According to rev-vdW-DF2, Mo(CH2CHCH2)4* → Mo(CH2CHCH2)3* + CH2CHCH2* on NH/Mo(110) (NH precoverage = 9.1 nm⁻²) (slab area 1.75 × 10⁻¹⁴ cm² per cell) (remark: the layer has a lower arrangement that the search missed) has a breaking Mo-C bond distance at the TS of 2.72 Å, a modulus of the imaginary harmonic frequency of the transition structure on a rigid slab of 359 cm⁻¹, a q_ads(TS), net Bader charge of -1.66 e and a ZPE correction to the forward barrier of -0.02 eV.